Calculated properties

Crystal	Case	Theory	Remark	Result
amorphous InGaZnO4 of low density (5.53 g/cm³)	Zn atom (bonded to 4 O; 3.32 Å from the defect) at an O vacancy holding one H (charge -1; as H on metal; the missing O was bonded to 1 In, 1 Ga and 2 Zn; nearest metals Zn at 1.9 Å, Ga at 1.9 Å, In at 2.3 Å, Zn at 2.4 Å and Ga at 3.5 Å)	LAK on r2SCAN geometries	such values missed their lab check; a learned potential made the glass; it may ionize in a larger cell; metals trap two of the electrons, and in HSE06 such forms are almost never as stable as charge +1; the sign means little, as η is near 1	quadrupole coupling C_Q of ⁶⁷Zn 29.6 MHz
amorphous In-Ga-Zn oxide (In:Ga:Zn = 1:3:6)	Zn atom (bonded to 4 O; 2.52 Å from the defect) at interstitial H (charge +1; as a hydroxyl; nearest metals Zn at 2.5 Å, In at 2.5 Å, Zn at 2.8 Å, In at 2.8 Å and Zn at 2.8 Å)	r²SCAN	such values missed their lab check; a learned potential made the glass; the sign means little, as η is near 1	quadrupole coupling C_Q of ⁶⁷Zn 27.5 MHz; field-gradient asymmetry η 0.94